Calculated properties

short-circuited VN(001)/wurtzite Al0.67Sc0.33N(0001)/VN(001) capacitor, idealized single-domain stack with sharp interfaces, film of 8 cation planes with minority cations ordered in zigzag chains, its in-plane lattice imposed on VN (NaCl prototype) by r2SCAN+rVV10 (remark: not checked against measurements; sensitive to spin) -> electric flux density at the center of the film 97.3 μC/cm²
beta-trisilicon tetranitride in #176, Ge atom occupying a Si lattice site neighboring a Ge atom occupying a Si lattice site, total magnetization (μB): 0 for q = 0, 1 for q = -1 by r2SCAN meta-GGA (remark: one charge is never the lowest (negative U); the pair isn't bound at some charges; such energies were too low in their lab check) -> vertical electron photoionization energy of the defect in charge state -1 1.83 eV, vertical PL energy, valence band hole captured by the defect at q = -1 3.16 eV
Re substituted at the Ta position in non-crystalline Ta75Si25, sample mean, one value per site by PBEsol on r2SCAN geometries (remark: not checked against measurements; a learned potential made the glass) -> substitutional formation energy referenced to bulk Re and bulk Ta -0.38 eV
HfO2 (polar orthorhombic, No. 29) doped with Ca and W on 3.12% and 3.12% of the cation sites respectively, stress-free, one Hf30CaWO64 SQS, monodomain, 1 = long axis, 3 = polarization direction with fluorite as the nonpolar reference by r2SCAN+rVV10 (remark: not checked against measurements) -> elastic stiffness constant C11 380 GPa, elastic stiffness constant C22 402 GPa, elastic stiffness constant C33 390 GPa, elastic stiffness constant C23 130 GPa, elastic stiffness constant C13 110 GPa, elastic stiffness constant C12 146 GPa